1. CuNi₁₄CoTh₁₆N₃₂ [I4, #79]: r2SCAN V/N 13 Å³/atom
2. Cs₂CaCl₄ [Pnma, #62]: r2SCAN magnetization M 0.0 μ_B/atom
3. HfH₂TeO₆ [Cm, #8]: r2SCAN+D4 magnetization M 0.0 μ_B/atom
4. GeTeO₅ [P2₁/c, #14]: r2SCAN+rVV10 average electron effective mass 0.29 m0
5. SnO(SO4) [P-1]: HSE06 computed minimum direct band gap 4.42 eV, computed Eg (with SOC) 4.35 eV, density 4.31 g/cm^3, energy above the convex hull of competing phases 35 meV/atom
6. Si₂C₂H(112̄0) surface [P3m1, #156]: r2SCAN+rVV10 γ_surf 3.0 J/m2
7. Cu₄Al₄TeS₇ [Pm, #6], interstitial H: the study of a defect (r2SCAN, against HSE06's band edges) ΔHf of the defect at EF = E_VBM + Eg/2 in its most favorable growth limit 1.12 eV
8. RhIr6 [R-3]: r2SCAN bulk modulus K 366 GPa